DFT results

BaPd2Sn in P63/mmc by r2SCAN → bulk modulus 59 GPa
monoclinic TlGaTe2 in C2 by r2SCAN → bulk modulus 22 GPa
tetragonal NaTi3Ru3AlBi in I-4m2 by r2SCAN → bulk modulus 82 GPa
rhombohedral MgGaS2Cl in R3m by r²SCAN+rVV10 → shear modulus G 20 GPa, E-modulus 52 GPa
triclinic PbP2O7 in P-1 by r²SCAN+rVV10 → V/N 13.5 A^3/atom
BaAc2GeSe2 in Pmma by r²SCAN+rVV10 → bulk modulus 51 GPa
hexagonal ThPtIn in P-62m by r2SCAN → net spin moment 0.00 μ_B/atom
trigonal ScCr5Te9 in P-3 by r²SCAN+rVV10 → shear modulus G 30 GPa, E-modulus 75 GPa
trigonal CaSnTeO6 in P312 by r2SCAN → mass density 5.25 g cm⁻³, decomposition energy (negative if stable) -16 meV/atom, atomization energy per atom 4.69 eV per atom
monoclinic Ti2Mo2N5 in C2/m by r2SCAN → formation energy per atom -1.12 eV per atom
cubic ScMg3 in I-43m by BEEF-vdW → net spin moment 0.00 μ_B/atom
cubic NbIn4 in Im-3m, (110) surface plane by r2SCAN (remark: on (110), O next to Nb, H to In) → Ea(H2O* dissociation, r2SCAN) 0.71 eV, r2SCAN TS energy for H2O dissociation relative to the gas-phase molecule and clean surface -0.08 eV, EFS(H2O dissociation, adjacent fragments, r²SCAN) -0.96 eV
cubic MgRhSb in F-43m, (100) surface plane by r²SCAN+rVV10 → surface energy σ 1.41 J m-2
tetragonal K2Zn5Te6 in P-4m2 by r²SCAN+rVV10 → net spin moment 0.00 μ_B/atom
rhombohedral CdAl2O4 in R-3m by r2SCAN → V/N 11.0 A^3/atom
Li3NbMo2Se4 in P-1 by r²SCANh → calculated Eg^dir 1.83 eV, calculated electronic band gap Eg with SOC included 1.80 eV, mass density 5.65 g cm⁻³, decomposition energy (negative if stable) 88 meV/atom